Simulation summary

| crystal | symmetry | functional | one-dimensional r.m.s. amplitude of vibration of magnesium atoms at 0 K [Å] | one-dimensional r.m.s. amplitude of vibration of silicon atoms at 0 K [Å] | one-dimensional r.m.s. amplitude of vibration of arsenic atoms at 0 K [Å] | one-dimensional r.m.s. amplitude of vibration of phosphorus atoms at 0 K [Å] |
|---|---|---|---|---|---|---|
| MgSiAsP | No. 24 | DFT (r2SCAN) | 0.060 | 0.049 | 0.042 | 0.050 |